With PBEsol, we obtain for V5GaGe2 (space group I4/mcm) a volume per atom of 13.4 A^3/atom.
With GAM, we obtain for tetragonal La2Au3AgAl4 (space group P-4m2) a density of states N(E) averaged over approximately E_F ± 0.4 eV of 0.621 states/eV per atom.
Calculations on manganese replacing chromium (Mn_Cr) in β-dichromium nitride (space group P-31m) (1 in 18) with r2SCAN (remark: doubtful: the cells may be in different spin or electronic states, so their differences needn't come from the stated change) yield a density of states N(E) averaged over approximately E_F ± 0.4 eV of 0.602 states/eV per atom and a M_tot per cell of 4.766 Bohr magnetons.
With PBEsol, we obtain for a (111)-oriented cubic neptunium dihydride surface (space group Fm-3m) (8.9 Å film) (remark: not the ground state) a density of states N(E) averaged over approximately E_F ± 0.2 eV of 1.550 states/eV per atom, a spin polarization around the Fermi energy of 81.56 % and a largest atomic spin magnetic moment of 3.024 Bohr magnetons.
With rVV10, we obtain for trigonal Nb4Mo3Ru2 (space group P-3m1) a density of states N(E) averaged over approximately E_F ± 0.2 eV of 0.670 states/eV per atom.
Calculations on a (101)-oriented tetragonal Zr4CoPt surface (space group P4/mcc) (8.3 Å film) with HSE06 yield a work function Φ of 3.56 eV.
Calculations on Ag substituting for Si (site 1 of 2) in α-Si3N4 (space group P31c) (1 in 24) with r2SCAN yield a M_tot per cell of 1 Bohr magnetons and a largest atomic spin magnetic moment of 0.266 Bohr magnetons.
With GW (G0W0@r²SCAN), we obtain for tin replacing tellurium (Sn_Te) (site 1 of 5) in diindium pentatelluride(I) (5% Sn) a computed maximum gap around the Fermi energy of 0.947 eV and a computed energy separation between the highest filled and lowest empty states of 0.947 eV.
Calculations on a (010)-oriented orthorhombic SnGeTe3 surface (space group Ima2) (6.3 Å film) with HSE12 (remark: doubtful: it includes the strain energy of another functional's geometry) yield a surface energy of -0.02 J m⁻².
With PET-OMat-S (machine-learned potential), we obtain for a (10-10)-oriented hexagonal Sc3CoIn surface (space group P6_3/mmc) (17.7 Å film) a surface energy of 0.80 J m⁻².
Calculations on tetragonal RhZnBi4 (space group P4/mmm) with r2SCAN yield a volume per atom of 26.6 A^3/atom.
With PET-OMat-S (machine-learned potential), we obtain for a (100)-oriented monoclinic Fe2Ir5Ni2 surface (space group C2/m) (10.5 Å film) (remark: not the ground state) a surface energy of 3.10 J m⁻².